{"formula": "rock-salt PbSe", "case": "point defect F_i^{×}, 32-atom supercell", "xc": "AM05", "calculated largest eigenvalue gap in the neighborhood of the Fermi level [eV]": 0.464, "calculated electronic gap between occupied and empty levels [eV]": 0.000, "experiment": "undoped PbSe (halite, Fm-3m): band gap = 0.27 eV"}